unsupported (-111) nanosheet comprising 6 cationic layers of m-HfO2 (P21/c), bare slab, 2 Al_Hf + 1 V_O per 44 Å² cell, Al in the 2nd cation layer | PBEsol on r2SCAN+rVV10 geometries (remark: not checked against measurements) | solution energy (taking up corundum and giving off monoclinic HfO2) 1.120 eV per Al | change on doping in the vacuum-level step (face near the dopants minus far face) -0.27 eV